[HSE06] K2Sm2NpSe6 in C2/m (remark: 4f levels left out): theoretical least direct gap = 2.48 eV